formula; space group; theory; remark; bulk modulus [GPa]
Ni5Pt4Fe3Mn; Cm; PET-OMat-S (machine-learned potential); -; 182
VTiZr2C4; R3m; PET-MAD-S 1.6 (machine-learned potential); -; 229
Ni3Pd2Co2; R3m; MACE-MPA-0 (machine-learned potential); -; 191
Rh6Nb7; R-3m; DFT-PBEsol; -; 242
Nb2CN; Imm2; SevenNet-0 (machine-learned potential); -; 278
CrMnRuSb; F-43m; DFT-PBEsol; doubtful; 186
Al3Ir2La2; C2/m; DFT-HSE06; -; 105
ordered MnGaAl0.75In0.25; Imm2; DFT-r2SCAN; doubtful; 83